Calculated properties

compound; space group; case; functional; remark; result
α-Al2O3(0001) bearing 15.3 bridging OH per nm² (hydroxylated); -; "reaction O-H* + (O)2WF4* → (O)3WF3* + HF (later ligand exchange; following O-H* + WF6 → O-WF5* + HF and then O-H* + O-WF5* → (O)2WF4* + HF; the grafted W is bonded to two O and one OH of the surface), 1.37 nm² supercell"; r2SCAN+rVV10; -; "zero-point correction to the activation barrier -0.04 eV; zero-point correction to the reaction energy (to the separated products) -0.13 eV"
amorphous indium gallium oxide with an atomic In:Ga ratio of 1:5; -; "O atom (of a hydroxyl; neighbours Ga at 1.95 Å (which has 4 O), Ga at 2.24 Å (5 O), In at 2.24 Å (6 O); H at 0.995 Å; 0.99 Å from the defect) at interstitial H (charge +1; as a hydroxyl; nearest metals Ga at 2.4 Å, Ga at 2.5 Å, Ga at 2.6 Å, In at 2.8 Å and Ga at 2.8 Å)"; r2SCAN; "such values missed their lab check; a learned potential made the glass"; "quadrupole coupling C_Q of ¹⁷O -4.02 MHz; field-gradient asymmetry η 0.54"
amorphous In-Ga-Zn oxide (In:Ga:Zn = 1:1:4); -; "Zn atom (bonded to 4 O; 3.37 Å from the defect) at an O vacancy (charge +2; the missing O was bonded to 2 In and 2 Zn; nearest metals Zn at 2.2 Å, Zn at 2.2 Å, Ga at 2.7 Å, In at 2.8 Å and In at 2.9 Å)"; HSE06 on r2SCAN geometries; "such values missed their lab check; a learned potential made the glass"; quadrupole coupling C_Q of ⁶⁷Zn 37.3 MHz
bilayer of WSiGeN4 (N-Ge-N-W-N-Si-N from the bottom) on MoSi2N4 sliding from AbBcBbA BaAcAaB to AbBcBbA CbBaBbC stacking; -; site order bottom to top, uppercase = anion, coherently strained layers; rev-vdW-DF2; "not checked against measurements; this method probably binds layers somewhat too strongly"; "interlayer binding energy (in AbBcBbA BaAcAaB stacking) 24.28 meV/Å²; sliding barrier (out of AbBcBbA BaAcAaB stacking) 35.75 meV per unit cell; sliding barrier per area (out of AbBcBbA BaAcAaB stacking) 4.807 meV/Å²; sliding barrier (out of AbBcBbA CbBaBbC stacking) 0.91 meV per unit cell"
reaction O2* → 2 O* on Ru(10-15) precovered with 0.6 cymene per nm²; -; 1.69 nm² cell, cymene: p-cymene; optB88-vdW//rev-vdW-DF2; "the same calculation in rev-vdW-DF2 missed its lab check on clean surfaces' barriers; the search may have missed a lower arrangement of the layer; any barrier to entering the layer is left out"; energy of the transition state relative to the gas-phase reactant -2.94 eV
alpha-quartz GeO2; -; complex of interstitial H and interstitial H, charge +1, spin 1/2, about C1 symmetry, nucleus: H with 1 O at 0.98 Å, part of the defect, 2.81 Å from the atom with the most spin; HSE06; this charge is never the stable one; "isotropic ¹H hyperfine coupling a 25.6 MHz; axial ¹H hyperfine coupling b (A∥ = a + 2b) 6.12 MHz; net spin on the atom (in its Voronoi cell) 0.019 electrons; net s spin on the atom (in its PAW sphere) 0.006 electrons; net p spin on the atom (in its PAW sphere) 0.001 electrons"
Sb_5 supported on non-terminated Ge(100) with a p(2×2) buckled-dimer structure; -; most stable structure located, not reacted with the substrate; rev-vdW-DF2; "the same calculation in r2SCAN+rVV10 missed its lab check; may include a change of the surface itself"; "binding energy per atom against free atoms (positive if bound) 3.11 eV; energy to split into adsorbed clusters of 3 and 2 atoms 0.11 eV"
tungsten thermal ALD on the W(110) surface by alternating W(CH3)6 and CH3CH(CH3)OH pulses; -; doses: 10 Pa for 2 s then 100 Pa for 10 s, with 5 s purges; a mean-field microkinetic model on RPBE//rev-vdW-DF2 (worse than guessing on published processes); "this model missed its lab check; the model has no sink for the precursor's carbon, so any that stays limits growth; saturation is unsure, as dense layers rebuild the surface; no growth of W, with solid WC favoured; that may be false, as this functional puts deposition too far uphill"; "net W growth per cycle (100 °C) 0.00 atoms/nm²; net W growth per cycle (200 °C) 0.00 atoms/nm²; net W growth per cycle (300 °C) 0.00 atoms/nm²; net W growth per cycle (400 °C) 0.00 atoms/nm²"
one Pt adatom on the Ti(0001) surface biaxially compressed by 1.5%; -; -; RPBE; the same calculation in r2SCAN+rVV10 missed its lab check on metal adatoms; adsorption energy from the free atom (negative if bound) -6.577 eV
near-interfacial V_O defect with one H atom added, a-ZrO2 on a-SiO2; -; 0.3 Å deep in a-ZrO2, measured from interface 1; HSE06; "one site in one model; a lower structure may be missing; the passivant doesn't stay bonded at the defect; includes a wider rearrangement of the stack; not checked against measurements"; binding energy (positive if bound) relative to interstitial H 4.0 Å into the amorphous SiO2 (Fermi level at the VBM of amorphous ZrO2) 0.84 eV
Al(acac)(CH3)2 adsorbed on Al/Ru-terminated RuAl(110); -; acac: acetylacetonate; detailed balance with unit sticking on rev-vdW-DF2; this method missed its lab check on binding energies; "log10 of the desorption rate constant in s⁻¹ (200 °C) -5.0; log10 of the desorption rate constant in s⁻¹ (300 °C) -0.5; log10 of the desorption rate constant in s⁻¹ (400 °C) 2.6"
defect complex of N_O and F near the interface of amorphous Al2O3 on amorphous InGaZnO4; -; 6.5 Å deep in a-InGaZnO4, measured from interface 1; HSE06; "one site in one model; one charge is only metastable; the glass itself may hold the carrier; includes a wider rearrangement of the stack; its depth differs with its charge; this method missed its lab check"; transition level above valence band of amorphous InGaZnO4 (0/-1) 3.32 eV
monoclinic HfO2; P21/c; vacancy of Hf next to a vacancy of O, on the O site with 3 Hf neighbours at a mean 2.08 Å, net spin 1 μB at charge +1 and 0 μB at charge 0; HISS; "the host also self-traps holes; from an extrapolated curve; such barriers missed their lab check, and real ones can be far lower"; classical capture barrier from the configuration-coordinate curves (hole capture at charge 0) 0.01 eV
Al on the W site at the (114)[1-10] symmetric tilt grain boundary in C11b WSi2; -; solute on the W site 0.6 Å away from the interface plane, boundary area of 0.82 nm² per solute atom; r2SCAN; not checked against measurements; segregation energy from a substitutional site in bulk WSi2 (negative if bound) -1.78 eV
BPSG (Si28B6P4O75 model, Si:B:P = 14:3:2); -; reaction Si-O + CH3OH → Si-OCH3 + H-O of one molecule with one Si-O bond, local geometry of one 1.66 Å bond selected for an energetically low transition state: target Si linked to 4 O, outgoing O to 1 P and 1 Si at 123° relative to the reacting bond; r2SCAN on r2SCAN+rVV10 geometries; "the same calculation in r2SCAN+rVV10 missed its lab check on reaction energies; the glass is a bond-switching model; other bonds change too; includes a lasting rearrangement of the glass"; reaction energy (from the free gas and the empty glass, negative if favourable) -0.25 eV
amorphous indium zinc oxide with an atomic In:Zn ratio of 2:1; -; O atom (bonded to 3 In and 1 Zn at 1.98 to 2.22 Å), pristine, quenched model 4; r2SCAN with semicore states; "such values missed their lab check; a learned potential made the glass"; quadrupole coupling C_Q of ¹⁷O 0.61 MHz